Q: What does r2SCAN + Boltzmann transport give for L10 TiAl(111) with one adsorbed C atom per cell (111 Å² surface cell) (remark: this method missed its lab check on pure metals)?
A: The complement of the specularity parameter, 1 - p (0 for specular scattering) is 0.912, the resistivity size-effect coefficient per surface, Δρ × t, thick-film limit, average over current directions is 16.63 μΩ cm nm, the resistivity increase due to surface scattering times film thickness, per surface, for thick films carrying current along [1-10] is 12.72 μΩ cm nm, the resistivity increase due to surface scattering times film thickness, per surface, for thick films carrying current along [11-2] is 20.54 μΩ cm nm, the non-specular (diffuse) scattering cross section per defect is 9.5 Å² and the excess ρ·t over the clean surface for a normalized defect density of 1 nm⁻² is 1.74 μΩ cm nm.